DFT results

crystal & space group & theory & calculated band gap [eV] \\
\hline
Al6As2P3Sb & #8 & DFT-r2SCAN & 1.02 \\